According to Boltzmann equation in PET-OMat, on a structure that the potential relaxed and DFT didn't, NiO2 in Fd-3m (temperature: 300) has an average κL at 300 K (MLIP, BTE) of 38.84 W m⁻¹ K⁻¹, a lattice contribution to the thermal conductivity at 300 K, maximum over all directions (Boltzmann transport, machine-learnt potential) of 38.84 W m⁻¹ K⁻¹, a smallest principal value of the MLIP-based BTE lattice thermal conductivity tensor at 300 K of 38.84 W m⁻¹ K⁻¹, a max-to-min anisotropy ratio of the phonon thermal conductivity at 300 K from BTE calculations with a machine-learned force field of 1.00, a MLIP-BTE average κ_lat at 300 K with no isotope scattering of 41.12 W m⁻¹ K⁻¹ and a mode-averaged relative phonon linewidth ⟨Γ/ω⟩ (MLFF + BTE, 300 K) of 0.29 %. At the Boltzmann equation in PET-MAD, on a structure that the potential relaxed and DFT didn't level, Pb2Cs2O3 in I2_13 (temperature: 300) shows an average κL at 300 K (MLIP, BTE) of 0.86 W m⁻¹ K⁻¹, a lattice contribution to the thermal conductivity at 300 K, maximum over all directions (Boltzmann transport, machine-learnt potential) of 0.86 W m⁻¹ K⁻¹, a smallest principal value of the MLIP-based BTE lattice thermal conductivity tensor at 300 K of 0.86 W m⁻¹ K⁻¹, a max-to-min anisotropy ratio of the phonon thermal conductivity at 300 K from BTE calculations with a machine-learned force field of 1.00, a MLIP-BTE average κ_lat at 300 K with no isotope scattering of 0.86 W m⁻¹ K⁻¹ and a mode-averaged relative phonon linewidth ⟨Γ/ω⟩ (MLFF + BTE, 300 K) of 6.00 %.